Computed values

Formula & Space group & Case & Functional & Remark & Orientationally averaged specific residual resistivity (dilute limit) [μΩ cm per at.%] \\
\hline
titanium trialuminide & I4/mmm, no. 139 & off-center F on Ti's site, TiAl3 prototype, Pearson symbol tI8 & PBEsol + defect scattering theory & not checked against measurements & 42.9 \\